Simulation summary

Cd3Pt6CoNi2 [C2/m]
functional: MACE-MPA-0 (machine-learned potential)
G_H: 59.27 GPa
Young's modulus (Voigt–Reuss–Hill average): 158.8 GPa
Poisson's ratio (Hill): 0.340
speed of sound (longitudinal, polycrystalline): 4.034 km/s
transverse elastic wave velocity in the polycrystal: 1.988 km/s
Debye temperature (elastic): 266.3 K

InSn [P4/mmm]
functional: PBEsol
mean atomic volume: 26.1 Å3/atom